Simulation summary

According to DFT (r2SCAN), DyO(OH) [P-42_1m] (remark: 4f moments left out) has a magnetic moment of 0.00 μB/atom.

According to DFT-PBE, Cs2Hg3I8 [Cm] has a magnetic moment of 0.00 μB/atom.

According to r²SCAN+U, Na4MnOF4 [R3m] has a magnetic moment of 0.00 μB/atom.

According to r²SCAN+rVV10, CsCdBr3 [Imma] has a magnetic moment of 0.00 μB/atom.

At the r²SCAN+U level, FeVMoO7 [P6_3] shows a magnetic moment of 0.00 μB/atom.

At the r²SCAN+D4 level, TeO2 [P-421m] shows a magnetic moment of 0.00 μB/atom.

At the rev-vdW-DF2 level, SnO [P2_1/c] shows a magnetic moment of 0.00 μB/atom.

According to r²SCAN+rVV10, Ag2PbP2 [Cmcm] has a magnetic moment of 0.00 μB/atom.

According to DFT (r2SCAN), SnCl2F2 [Cmce] has a magnetic moment of 0.00 μB/atom.

At the r²SCANh level, LiBeB3N4 [P-6m2] shows a magnetic moment of 0.00 μB/atom.

According to r²SCAN+rVV10, (SCl2)(POCl3) [P21/m] has a magnetic moment of 0.00 μB/atom.

At the LAK level, RbMgP [P4/nmm] shows a magnetic moment of 0.00 μB/atom.

At the DFT (r2SCAN) level, U4C2N [R-3m] (remark: the magnetic order is undecided) shows a magnetic moment of 0.00 μB/atom.

At the DFT-PBE level, TlFeCl4 [Ama2] shows a magnetic moment of 0.00 μB/atom.

According to DFT-PBE, K3BiO4 [P2/c] has a magnetic moment of 0.00 μB/atom.

At the DFT (r2SCAN) level, Cu2ZnSiSe4 [Pc] shows a magnetic moment of 0.00 μB/atom.

At the DFT (r2SCAN) level, Ba3Ir2O9 [R-3m] shows a magnetic moment of 0.00 μB/atom.

According to DFT (r2SCAN), YBeC2 [Pbam] has a magnetic moment of 0.00 μB/atom.

According to DFT (r2SCAN), Eu2PBr2 [P-3m1] (remark: the magnetic order is undecided) has a magnetic moment of 2.60 μB/atom.

At the DFT (r2SCAN) level, BaSrZr2O3N2 [P4mm] shows a magnetic moment of 0.00 μB/atom.

At the DFT-PBEsol level, Ti2RuAl [Fm-3m] shows a magnetic moment of 0.00 μB/atom.

At the r²SCAN+U+rVV10 level, KVWCl6 [P-6] shows a magnetic moment of 0.00 μB/atom.

At the r²SCAN+rVV10 level, BaSrS4 [P4/nbm] shows a magnetic moment of 0.00 μB/atom.

According to DFT (r2SCAN), K4Te2(CO3) [Pmmn] has a magnetic moment of 0.00 μB/atom.